Hf4ZnSi(100) in I422, film thickness 6.6 Å / PBE / DOS within ~0.2 eV of E_F 1.061 states/eV per atom
TaSnSe4 in P2/m, sheet, 1-layer / rev-vdW-DF2 / DOS within ~0.2 eV of E_F 0.439 states/eV per atom
NiFe, (001) film, thickness ≈ 8 Å, indexed as {311} in the underlying cubic cell / LDA (VWN) / DOS within ~0.2 eV of E_F 0.962 states/eV per atom / spin polarisation in the vicinity of the Fermi level -58.78 % / max. atomic spin moment m_s 2.793 Bohr magnetons
Bi2Te3-type In2Te3 / PBE+D3(BJ) / DOS within ~0.2 eV of E_F 0.272 states/eV per atom
IrO2(100) in P42/mnm, film thickness 6.8 Å / BLYP / DOS within ~0.2 eV of E_F 0.828 states/eV per atom
SiSn in Amm2 / r2SCAN+D3(BJ) (remark: doubtful) / DOS within ~0.2 eV of E_F 0.058 states/eV per atom
beta-Sn in I41/amd, (110) surface, 12.4 Å film / LDA (remark: doubtful: the k-mesh, or the interpolation on it, may be too coarse) / DOS within ~0.2 eV of E_F 0.575 states/eV per atom
L12 Cu3Au(111) in Pm-3m, film thickness 8.8 Å / r²SCAN (remark: doubtful) / DOS within ~0.2 eV of E_F 0.193 states/eV per atom
L11 NiCu(10-10) in R-3m, film thickness 6.4 Å / r²SCAN / DOS within ~0.2 eV of E_F 1.184 states/eV per atom
WP(11-20) in P-6m2, film thickness 8.0 Å / PBEsol / DOS within ~0.2 eV of E_F 0.737 states/eV per atom
Ca2Au2Pb(100) in P4/mbm, film thickness 4.0 Å / r²SCAN (remark: doubtful) / DOS within ~0.2 eV of E_F 0.503 states/eV per atom
Pd2SnGe in Pmn21 / PBEsol / DOS within ~0.2 eV of E_F 0.235 states/eV per atom
Cu2Sb(100) in P4/nmm, film thickness 7.9 Å / PBEsol / DOS within ~0.2 eV of E_F 0.366 states/eV per atom
E-phase TiNiSi(001), film thickness 14.1 Å / PBE / DOS within ~0.2 eV of E_F 0.702 states/eV per atom
PdAu(100) in P4/nmm, film thickness 8.6 Å / revPBE / DOS within ~0.2 eV of E_F 0.988 states/eV per atom
Nb2AsP(100) in Imm2, film thickness 6.7 Å / optB88-vdW / DOS within ~0.2 eV of E_F 0.663 states/eV per atom
TiS2 in P-3m1, sheet, 2 layers / PBE+D3(BJ) (remark: doubtful) / DOS within ~0.2 eV of E_F 0.137 states/eV per atom
PaC2 in I4/mmm, (001) surface, 6.1 Å film / PBEsol / DOS within ~0.2 eV of E_F 1.389 states/eV per atom
ZrN in P63/mmc / PBE / DOS within ~0.2 eV of E_F 0.303 states/eV per atom
Zr2Si in I4/mcm / vdW-DF-cx / DOS within ~0.2 eV of E_F 0.531 states/eV per atom
GaVC2 in P3m1 / PBE / DOS within ~0.2 eV of E_F 0.284 states/eV per atom
Ru2Ir, (0001) film, about 13 Å thick ({111} on the underlying cubic axes), with Co for the outermost Ru / PW91 / DOS within ~0.2 eV of E_F 1.267 states/eV per atom / spin polarisation in the vicinity of the Fermi level -34.45 % / max. atomic spin moment m_s 1.771 Bohr magnetons
C54-TiSi2(010), film thickness 10.3 Å / AM05 / DOS within ~0.2 eV of E_F 0.571 states/eV per atom
CoAg in R-3m, (10-10) surface, 6.3 Å film / r²SCAN / DOS within ~0.2 eV of E_F 0.596 states/eV per atom / spin polarisation in the vicinity of the Fermi level -45.00 % / max. atomic spin moment m_s 2.026 Bohr magnetons